Simulation summary

Na2CaSiO4 [P213] / r²SCAN / magnetic moment per atom: 0.00 μ_B/atom
ThAsS [P4/nmm] / r2SCAN+rVV10 / width of the spectral range with hyperbolic behavior: 1.05 eV / chroma in the L*a*b* color space: 12 / lightness in CIE L*a*b* colour space: 64 / a*: 11 / color coordinate b*: 5 / smallest principal value of ħω_p: 1.52 eV
InGaS2 [R3m] / r2SCAN+rVV10 / cell volume per atom: 23.9 Å³ per atom
OsBa2H6 [Fm-3m] / HSE06 / calculated minimum direct energy gap: 3.41 eV
discandium carbide [P-3m1] / r²SCAN (remark: the magnetic order is undecided) / magnitude of the spin polarisation of the Fermi-level density of states: 42 %
GaHf2GeTe2 [P-4m2] / r2SCAN+rVV10 / mass per unit volume: 9.94 g/cc / ΔE vs. competing phases: 27 meV atom⁻¹ / energy of cohesion: 4.99 eV/atom / density of states at the Fermi energy: 0.20 per eV per atom
ScCuTe2 [P2/m] / HSE06+D3 / calculated minimum direct energy gap: 0.88 eV / mass per unit volume: 6.25 g/cc / ΔE vs. competing phases: 22 meV atom⁻¹
LiVSe2 [P63/mmc] / r²SCAN / formation energy: -1.11 eV/atom
NbNa3S4 [I-43m] / r²SCAN / calculated Kane energy at the minimum direct band gap: 1.41 eV
Cd2Mg2KAs3 [R-3m] / PBEsol / formation energy: -0.45 eV/atom
ZnRuLu2 [Fm-3m] / r2SCAN with the coupling to phonons / r2SCAN Sommerfeld coefficient: 7.15 mJ/(mol K²)
TeSe2 [P-3m1] / r2SCAN+rVV10 / mass per unit volume: 5.76 g/cc / ΔE vs. competing phases: 12 meV atom⁻¹ / energy of cohesion: 2.64 eV/atom